{"formula": "a-GaZnO (Ga:Zn = 2:1)", "case": "H on metal at an O vacancy holding two H (charge 0)", "xc": "r2SCAN meta-GGA", "remark": "such values missed their lab check, which had only other elements; a learned potential made the glass", "²H C_Q magnitude (mean of 16 sites) [MHz]": 0.078, "magnitude of the ²H NQCC C_Q, lowest of 16 sites [MHz]": 0.053, "unsigned quadrupolar coupling C_Q of the ²H nucleus, greatest value among 16 sites [MHz]": 0.096, "1σ variation over 16 sites in the unsigned ²H NMR quadrupolar coupling C_Q [MHz]": 0.012, "mean absolute value of C_Q(H-2) over the 5 sites bonded to 1 Ga [MHz]": 0.077, "mean absolute value of C_Q(H-2) over the 3 sites bonded to 2 Ga [MHz]": 0.094}
{"formula": "bond scission SiH3CH3* → CH3* + SiH3* on Si-terminated MnP-structure RhSi(011) (b < a < c) bearing 12.6 Si per nm²", "case": "1.58 nm² cell", "xc": "rev-vdW-DF2", "remark": "not checked against measurements; the search may have missed a lower arrangement of the layer", "reaction energy relative to isolated adsorbed species, without coadsorbate interactions [eV]": -0.78}
{"formula": "amorphous SiO2 surface with 4.1 OH groups per nm²", "case": "band of the rock of CH3 bonded to C (mixed with the C-C stretch of CH2 bonded to C and Si; wag of CH2 bonded to C and Si; the lower in wavenumber of 2 such; one mode per cell) at the reacting site before the step O-H* + O-Si(nPr)Cl2* → (O)2Si(nPr)Cl* + HCl (earlier: Si(nPr)Cl3 binds at O-H and loses Cl as HCl), 1.5 nm² cell", "xc": "DFT (PBEsol)", "remark": "not checked against measurements; one small patch, and a learned potential made the glass", "surface-normal component of the infrared intensity per cell [km/mol]": 17}
{"formula": "polar orthorhombic ZrO2 (space group 29) with cation-site Nd at 6.25% and compensating O vacancies on 1.56% of the O sublattice", "case": "(001) film at 0% biaxial strain, one quasi-random Zr30Nd2O63 cell", "xc": "r2SCAN+rVV10", "average transverse effective charge Z*_T of Nd [e]": 4.18, "average transverse effective charge Z*_T of Zr [e]": 5.35, "average transverse effective charge Z*_T of O [e]": -2.68}
{"formula": "bare AlN(10-10)", "case": "surface N atom (bonded to 3 Al, and to Mo of the adsorbate; level with the adsorbate-free surface's top heavy atom) beside reacted MoF6 (split into F4Mo (on Al and N) and 2 × F (on Al)), coverage 1.08 per nm²", "xc": "r2SCAN ΔSCF on r2SCAN+rVV10 geometries", "remark": "its lab check passed, but had no case like this; other products may be lower; less sure, as electrons probably drifted into a level that the hole pulls down", "N 1s core ionization energy (relative to the vacuum level of the surface with no adsorbate, calibrated using one experimental peak) [eV]": 402.13, "ΔBE(N 1s) vs. the substrate peak [eV]": 1.02, "N 1s final-state shift vs. the substrate line [eV]": -0.44}
{"formula": "cubic ZnS", "case": "nitrogen substituting for sulfur, net spin 0 μB at charge +1 and 1 μB at charge 0", "xc": "r2SCAN meta-GGA", "remark": "it has rearranged away from the named sites; one vibration describes it poorly; one charge would lose its carrier to a band; from an extrapolated curve; such values missed their lab check", "S (q = +1, from the q = 0 geometry)": 10}
{"formula": "dimerized Si(100)-(2×1) with one terminal Si-I bond per dimer atom", "case": "etch step (*Si)2(*SiI)SiI + H2O(g) + H2O(g) → (*Si)2(*SiI)Si(OH) + HI(g) + H2O(g) (H2O replacing I, with a second H2O as the proton's relay), 1.18 nm² cell", "xc": "HSE06-D3(BJ)//r2SCAN+rVV10", "remark": "includes the strain of a crowded layer; its k-points omit Γ, so the gap may be too wide", "slab LUMO energy vs. vacuum after reaction, with any gas-phase product removed [eV]": -3.99}
{"formula": "RuCp2 adsorbed on bare C54-TiSi2(001)", "case": "coverage 0.64 per nm², intact", "xc": "rev-vdW-DF2", "remark": "not checked against measurements; partly dissociated, with a bond stretched by over 18%; the thin slab distorts; the surface is metastable, as it has a lower form; a bond of the surface opens", "adsorbate binding energy E_b (more negative = stronger binding) [eV]": -2.52}